{"formula": "reduced-density amorphous InGaZnO₄ (ρ = 5.53 g cm⁻³)", "case": "O atom (bonded to 3 In at 2.09 to 2.17 Å), defect-free, quenched sample 1", "xc": "r²SCAN with semicore states", "remark": "such values missed their lab check; a learned potential made the glass", "quadrupole coupling C_Q of ¹⁷O [MHz]": 5.91}